DFT results

[r2SCAN+rVV10] tetraphosphorus trisulfide in R3m, no. 160: total magnetic moment per atom = 0.00 μB per atom
[r2SCAN meta-GGA] PaNiGa2 in Cmcm, no. 63: total magnetic moment per atom = 0.20 μB per atom
[DFT (PBEsol)] TaVN2 in P-6, no. 174: total magnetic moment per atom = 0.00 μB per atom
[r2SCAN meta-GGA] MoGa2Al3 in P6322, no. 182: total magnetic moment per atom = 0.00 μB per atom